InScAl2O6 (No. 8) / DFT (LDA) (remark: doubtful: it includes the strain energy of another functional's geometry) / energy of mixing from InSc3O6 and InAl3O6 in the Cm structure -23.82 meV/atom